Calculated properties

* tetragonal MgCu2SnS4 [I-4, #82], [001] axis strained uniaxially by +1.5%: PBEsol volume 20.4 Å³ per atom